Computed values

formula & space group & theory & theoretical smallest direct gap [eV] & theoretical E_g (with SOC) [eV] \\
\hline
Ag2BeSiSe4 & I-4 & HSE06 hybrid DFT & 2.44 & 2.39 \\